First-principles data

* Cu9O2 (P-4m2, tetragonal): r2SCAN (remark: the magnetic order is undecided) site magnetic moment (max.) 0.18 μ_B, magnetisation μ0M 0.03 T, Fermi-level spin polarization magnitude 2 %, energy advantage of parallel spin alignment over the best alternative arrangement 1 meV per magnetic atom
* La12MgSi5 (Immm, orthorhombic): r2SCAN (remark: the magnetic order is undecided) site magnetic moment (max.) 0.10 μ_B, magnetisation μ0M 0.04 T, Fermi-level spin polarization magnitude 2 %
* ReSi15N32 (R-3, rhombohedral): r2SCAN site magnetic moment (max.) 1.42 μ_B, magnetisation μ0M 0.00 T, energy advantage of parallel spin alignment over the best alternative arrangement -3 meV per magnetic atom
* BaNi4O8 (R-3m, rhombohedral): r2SCAN+U site magnetic moment (max.) 1.67 μ_B, magnetisation μ0M 0.00 T, energy advantage of parallel spin alignment over the best alternative arrangement -2 meV per magnetic atom
* Mn2Fe3Co4Pd9 (P4/mmm, tetragonal): r2SCAN (remark: the magnetic order is undecided) site magnetic moment (max.) 3.73 μ_B, magnetisation μ0M 1.29 T, Fermi-level spin polarization magnitude 57 %, energy advantage of parallel spin alignment over the best alternative arrangement 2 meV per magnetic atom
* Cr11Se18 (P2/m, monoclinic): r2SCAN site magnetic moment (max.) 3.12 μ_B, magnetisation μ0M 0.57 T, Fermi-level spin polarization magnitude 98 %, energy advantage of parallel spin alignment over the best alternative arrangement 4 meV per magnetic atom
* CsSr6N12 (I4/mmm, tetragonal): r2SCAN+rVV10 site magnetic moment (max.) 0.26 μ_B, magnetisation μ0M 0.00 T, Fermi-level spin polarization magnitude 0.00 %
* Ni8OSe15 (Cm, monoclinic): r2SCAN site magnetic moment (max.) 1.26 μ_B, magnetisation μ0M 0.03 T, Fermi-level spin polarization magnitude 0.00 %
* Ba2Ca2Cu3O8 (I4/mmm, tetragonal): r2SCAN site magnetic moment (max.) 0.68 μ_B, magnetisation μ0M 0.00 T, Fermi-level spin polarization magnitude 0.00 %, energy advantage of parallel spin alignment over the best alternative arrangement -33 meV per magnetic atom
* Pd36B7 (C2, monoclinic): r2SCAN (remark: the magnetic order is undecided) site magnetic moment (max.) 0.27 μ_B, magnetisation μ0M 0.03 T, Fermi-level spin polarization magnitude 26 %, energy advantage of parallel spin alignment over the best alternative arrangement 0.0 meV per magnetic atom
* Ca7SnNb8F48 (P1, triclinic): r2SCAN (remark: the magnetic order is undecided) site magnetic moment (max.) 0.49 μ_B, magnetisation μ0M 0.08 T, energy advantage of parallel spin alignment over the best alternative arrangement 0.0 meV per magnetic atom
* Ba2NbO4 (I4/mmm, tetragonal): r2SCAN+rVV10 site magnetic moment (max.) 0.26 μ_B, magnetisation μ0M 0.00 T, Fermi-level spin polarization magnitude 0.00 %, energy advantage of parallel spin alignment over the best alternative arrangement -10 meV per magnetic atom
* Ti2VN3 (C2/m, monoclinic): r2SCAN site magnetic moment (max.) 1.39 μ_B, magnetisation μ0M 0.00 T, Fermi-level spin polarization magnitude 0.00 %, energy advantage of parallel spin alignment over the best alternative arrangement -73 meV per magnetic atom
* HfZrCo2Al8Sb4 (I4/mmm, tetragonal): r2SCAN site magnetic moment (max.) 1.74 μ_B, magnetisation μ0M 0.00 T, Fermi-level spin polarization magnitude 0.00 %, energy advantage of parallel spin alignment over the best alternative arrangement -20 meV per magnetic atom
* BeTa12Mo11O48 (Fmm2, orthorhombic): r2SCAN+U (remark: the magnetic order is undecided) site magnetic moment (max.) 1.72 μ_B, magnetisation μ0M 0.03 T, energy advantage of parallel spin alignment over the best alternative arrangement -47 meV per magnetic atom
* ZnV2O4(OH)2 (Pnma, orthorhombic): r2SCAN+U (remark: the magnetic order is undecided) site magnetic moment (max.) 0.73 μ_B, magnetisation μ0M 0.00 T, energy advantage of parallel spin alignment over the best alternative arrangement -9 meV per magnetic atom